DFT results

Within GGA-PBEsol, the (010) face of KNaPdS2 (#36) (film thickness 5.5 Å) is found to have a CBM depth below vacuum of 2.0 eV.
The (010) face of RaAg2SnS4 (#23) (film thickness 14.5 Å) was studied in SCAN+rVV10, where its CBM depth below vacuum equals 4.2 eV.
Within DFT-LDA, a slab model of the (010) surface of Hg3ZnS4 (~8 Å thick, indexed on the ordered crystal's axes) is found to have a CBM depth below vacuum of 4.8 eV.
The (100) face of ZrS2 (#11) (film thickness 14.4 Å) was studied in optB88-vdW, where its CBM depth below vacuum equals 5.1 eV.
Within HSE06 hybrid DFT, the (100) surface of Sr3SiO (Pnma) (7.1 Å film) is found to have a CBM depth below vacuum of 1.6 eV.
Within HISS, the (110) face of LiGaO2 (#122) (film thickness 9.5 Å) is found to have a CBM depth below vacuum of 2.7 eV.
The (010) face of SrTeO4 (#13) (film thickness 18.1 Å) was studied in rev-vdW-DF2, where its CBM depth below vacuum equals 3.6 eV.
Within r2SCAN+D4, the (100) face of KAuO2 (#63) (film thickness 10.8 Å) is found to have a CBM depth below vacuum of 2.7 eV.
The (10-11) surface of In2Te3 (R-3c) (6.1 Å film) was studied in vdW-DF, where its CBM depth below vacuum equals 4.6 eV.
Within WC, the (100) face of MgZn2Te3 (#119) (film thickness 8.7 Å) is found to have a CBM depth below vacuum of 3.5 eV.
The (100) surface of InPO4 (I-4) (5.2 Å film) was studied in DFT-LDA, where its CBM depth below vacuum equals 5.5 eV.
Within GGA-PBEsol, the (010) face of GeO2 (#9) (film thickness 13.4 Å) (remark: doubtful: the cells may differ in a second way, such as a distortion that only some of them made, so their differences needn't come from the stated change) is found to have a CBM depth below vacuum of 5.1 eV.